First-principles data

We ran rev-vdW-DF2 on a C5H5 adsorbate layer on the molybdenum (110) surface (A = 1.12 nm²) (remark: not checked against measurements) and found that its E_form per adsorbate (mean, 0.9 nm⁻², reference states CH₄(g), H₂(g)) is 3.50 eV, its E_form per adsorbate (mean, 1.8 nm⁻², reference states CH₄(g), H₂(g)) is 3.51 eV, its E_form per adsorbate (mean, 2.7 nm⁻², reference states CH₄(g), H₂(g)) is 3.58 eV and its E_form per adsorbate (mean, 3.6 nm⁻², reference states CH₄(g), H₂(g)) is 3.65 eV.